First-principles data

Crystal, Space group, System, Theory, Remark, Result
pentatitanium trisilicide (Ti5Si3), #193, "Mn5Si3 prototype, fully relaxed shear in the (01-10)[0001] slip system", PBEsol, -, τ_true at shear strain γ = 1.4% 1.40 GPa; τ_true at shear strain γ = 3.5% 3.47 GPa; τ_true at shear strain γ = 7% 6.79 GPa; τ_true at shear strain γ = 10.5% 9.91 GPa; τ_true at shear strain γ = 14% 12.9 GPa; τ_true at shear strain γ = 17.5% 15.5 GPa
CoSi2, Fm-3m, "fluorite-type structure, under a constant hydrostatic tension of 2 GPa, in shear on (001) along [110], other stresses relaxed, stress and strain counted from the hydrostatic state", RPBE, past the first instability in r2SCAN, τ_true at shear strain γ = 31.5% 21.0 GPa; τ_true at shear strain γ = 35% 21.9 GPa; τ_true at shear strain γ = 38.5% 21.8 GPa; τ_true at shear strain γ = 42% 20.7 GPa
wolfram (W), #223, "A15-type structure, fully relaxed shear deformation in the (011)[100] system", PBEsol, -, τ_true at shear strain γ = 1.4% 1.44 GPa; τ_true at shear strain γ = 3.5% 3.62 GPa; τ_true at shear strain γ = 7% 7.24 GPa; τ_true at shear strain γ = 10.5% 10.7 GPa; τ_true at shear strain γ = 14% 14.1 GPa; τ_true at shear strain γ = 17.5% 17.0 GPa
titanium disilicide (TiSi2), #180, "C40-type structure, fully relaxed shear deformation in the (0001)[01-10] system", RPBE, -, τ_true at shear strain γ = 1.4% 1.25 GPa; τ_true at shear strain γ = 3.5% 3.10 GPa; τ_true at shear strain γ = 7% 6.04 GPa; τ_true at shear strain γ = 10.5% 8.57 GPa; τ_true at shear strain γ = 14% 10.4 GPa; τ_true at shear strain γ = 17.5% 11.5 GPa
beryllium telluride (BeTe), #216, fully relaxed (111)[11-2] shear deformation, PBEsol, -, τ_true at shear strain γ = 21% 4.81 GPa; τ_true at shear strain γ = 24.5% 5.20 GPa; τ_true at shear strain γ = 28% 5.51 GPa; τ_true at shear strain γ = 31.5% 5.75 GPa; τ_true at shear strain γ = 35% 5.95 GPa; τ_true at shear strain γ = 38.5% 6.09 GPa
carborundum (SiC), #186, "6H phase, sheared along [1-100] on (0001), remaining stresses zero", RPBE, -, τ_true at shear strain γ = 21% 26.5 GPa; τ_true at shear strain γ = 24.5% 28.3 GPa; τ_true at shear strain γ = 26.2% 28.4 GPa
cadmium monosulfide (CdS), #186, "WZ, (0001)[1-100] shear loading, other σ_ij = 0", PBEsol, -, τ_true at shear strain γ = 1.4% 0.21 GPa; τ_true at shear strain γ = 3.5% 0.53 GPa; τ_true at shear strain γ = 7% 1.03 GPa; τ_true at shear strain γ = 10.5% 1.51 GPa; τ_true at shear strain γ = 14% 1.92 GPa; τ_true at shear strain γ = 17.5% 2.27 GPa
platinum monosilicide (PtSi), #62, "MnP structure with b < a < c, sheared on the (010) plane in the [001] direction, remaining stresses relaxed to zero", RPBE, "in r2SCAN the structure is unstable, or nearly so, even before it's strained", τ_true at shear strain γ = 1.4% 1.17 GPa; τ_true at shear strain γ = 3.5% 2.89 GPa; τ_true at shear strain γ = 7% 5.44 GPa; τ_true at shear strain γ = 10.5% 7.41 GPa; τ_true at shear strain γ = 14% 8.33 GPa; τ_true at shear strain γ = 15.8% 8.39 GPa
gallium(III) antimonide (GaSb), #216, fully relaxed (110)[1-10] shear deformation, r2SCAN, -, τ_true at shear strain γ = 1.4% 0.34 GPa; τ_true at shear strain γ = 3.5% 0.86 GPa; τ_true at shear strain γ = 7% 1.69 GPa; τ_true at shear strain γ = 10.5% 2.46 GPa; τ_true at shear strain γ = 14% 3.16 GPa; τ_true at shear strain γ = 17.5% 3.74 GPa
aluminium nitride (AlN), #186, "ordered C-for-Al substitution (1 per 8 Al sites), wurtzite, neutral Al7CN8 cell (Cm), shear on the (10-10) plane in the [-12-10] direction, other stresses relaxed", PBEsol, "the cell distorts with no load, and only one orientation of that was followed", τ_true at shear strain γ = 1.4% 1.33 GPa; τ_true at shear strain γ = 3.5% 3.28 GPa; τ_true at shear strain γ = 7% 6.30 GPa; τ_true at shear strain γ = 10.5% 8.87 GPa; τ_true at shear strain γ = 14% 10.8 GPa; τ_true at shear strain γ = 17.5% 11.7 GPa
strontium difluoride (SrF2), #225, "CaF2-type, under pure shear stress on (001) along [110]", PBEsol, past the first instability in r2SCAN, τ_true at shear strain γ = 24.5% 5.81 GPa; τ_true at shear strain γ = 26.5% 5.86 GPa; τ_true at shear strain γ = 28% 5.84 GPa; τ_true at shear strain γ = 29.8% 5.71 GPa; τ_true at shear strain γ = 31.5% 5.51 GPa
Mo3Si, Pm-3n, "Cr3Si-type structure, in shear on (011) along [100], other stresses relaxed", PBEsol, -, τ_true at shear strain γ = 21% 21.0 GPa; τ_true at shear strain γ = 24.5% 22.7 GPa
InP, F-43m, "ordered alloy with Al on 1 of 8 In sites, neutral In7AlP8 cell of symmetry F-43m, in shear on (111) along [11-2], other stresses relaxed", r2SCAN, -, τ_true at shear strain γ = 1.4% 0.39 GPa; τ_true at shear strain γ = 3.5% 0.93 GPa; τ_true at shear strain γ = 7% 1.75 GPa; τ_true at shear strain γ = 10.5% 2.46 GPa; τ_true at shear strain γ = 14% 3.05 GPa; τ_true at shear strain γ = 17.5% 3.54 GPa
scandium trialuminide (Al3Sc), #221, "L1₂ structure, shear on (111) along [-1-12], all other stresses relaxed", PBEsol, -, τ_true at shear strain γ = 1.4% 1.12 GPa; τ_true at shear strain γ = 3.5% 2.78 GPa; τ_true at shear strain γ = 7% 5.34 GPa; τ_true at shear strain γ = 10.5% 7.50 GPa; τ_true at shear strain γ = 14% 8.54 GPa; τ_true at shear strain γ = 17.5% 9.46 GPa
BeSe, F-43m, "in shear on (111) along [11-2], other stresses relaxed", r2SCAN, -, τ_true at shear strain γ = 42% 9.56 GPa; τ_true at shear strain γ = 43.8% 9.63 GPa; τ_true at shear strain γ = 44.6% 9.56 GPa
indium monoantimonide (InSb), #216, fully relaxed (111)[11-2] shear deformation, RPBE, -, τ_true at shear strain γ = 21% 2.16 GPa; τ_true at shear strain γ = 24.5% 2.32 GPa; τ_true at shear strain γ = 28% 2.42 GPa; τ_true at shear strain γ = 31.5% 2.46 GPa; τ_true at shear strain γ = 35% 2.43 GPa; τ_true at shear strain γ = 38.5% 2.35 GPa
cobalt metal (Co), #194, fully relaxed (10-10)[-12-10] shear deformation, RPBE, -, τ_true at shear strain γ = 1.4% 1.19 GPa; τ_true at shear strain γ = 3.5% 2.89 GPa; τ_true at shear strain γ = 7% 5.22 GPa; τ_true at shear strain γ = 8.8% 5.99 GPa; τ_true at shear strain γ = 10.5% 6.39 GPa; τ_true at shear strain γ = 12.2% 6.27 GPa
rhenium (Re), #194, fully relaxed (10-10)[-12-10] shear deformation, RPBE, "in r2SCAN the structure is unstable, or nearly so, even before it's strained", τ_true at shear strain γ = 1.4% 2.30 GPa; τ_true at shear strain γ = 3.5% 5.68 GPa; τ_true at shear strain γ = 7% 10.2 GPa; τ_true at shear strain γ = 10.5% 12.4 GPa; τ_true at shear strain γ = 14% 14.2 GPa; τ_true at shear strain γ = 17.5% 14.6 GPa
PdCu, #221, fully relaxed (110)[1-11] shear deformation, r2SCAN, "so low a stress is rough, and there may be a later peak", τ_true at shear strain γ = 1.4% 0.38 GPa; τ_true at shear strain γ = 3.5% 0.87 GPa
RuO2, P42/mnm, "rutile-type structure, in shear on (010) along [001], other stresses relaxed", r2SCAN, "run without spin, though a magnetic state lies lower at the highest stress", τ_true at shear strain γ = 21% 24.2 GPa; τ_true at shear strain γ = 24.5% 27.2 GPa
germanium (Ge), #227, "ordered Si-for-Ge substitution (1 per 16 Ge sites), charge-neutral Ge15Si cell with F-43m symmetry, sheared on the (111) plane in the [11-2] direction, remaining stresses relaxed to zero", r2SCAN, -, τ_true at shear strain γ = 1.4% 0.66 GPa; τ_true at shear strain γ = 3.5% 1.60 GPa; τ_true at shear strain γ = 7% 2.99 GPa; τ_true at shear strain γ = 10.5% 4.18 GPa; τ_true at shear strain γ = 14% 5.02 GPa; τ_true at shear strain γ = 17.5% 5.68 GPa
ZrN, Fm-3m, "in shear on (110) along [1-10], other stresses relaxed", r2SCAN, past the first instability in r2SCAN, τ_true at shear strain γ = 14% 25.0 GPa; τ_true at shear strain γ = 17.5% 26.3 GPa; τ_true at shear strain γ = 18.8% 26.3 GPa; τ_true at shear strain γ = 21% 26.2 GPa; τ_true at shear strain γ = 24.5% 25.0 GPa
vanadium aluminium carbide (V2AlC), #194, "MAX phase, shear system (10-10)[-12-10], all other stress components held at zero", PBEsol, -, τ_true at shear strain γ = 1.4% 1.96 GPa; τ_true at shear strain γ = 3.5% 4.81 GPa; τ_true at shear strain γ = 7% 9.20 GPa; τ_true at shear strain γ = 10.5% 13.4 GPa; τ_true at shear strain γ = 14% 17.4 GPa; τ_true at shear strain γ = 17.5% 20.9 GPa
aluminium arsenide (AlAs), #216, "relaxed shear on the (111) plane in the [11-2] direction at a fixed hydrostatic pressure of −2 GPa, stress and strain measured from equilibrium at that pressure", RPBE, -, τ_true at shear strain γ = 42% 5.97 GPa; τ_true at shear strain γ = 45.5% 5.83 GPa